First-principles data

Within DFT-r2SCAN, aluminium diboride in P6/mmm is found to have a r2SCAN pairing gap variation over the Fermi surface, with spin-orbit correction if any of 99 %, a defect-free London length λ_L calculated with r2SCAN, including the spin-orbit correction if any of 26 nm, a r2SCAN superconducting coherence length in the clean limit, including any spin-orbit correction of 520 nm, a λ⟨ω²⟩ (r2SCAN, with any SOC correction) of 1621 meV² and an α²F-weighted log-average phonon energy from r2SCAN, including any correction for SOC of 47.2 meV.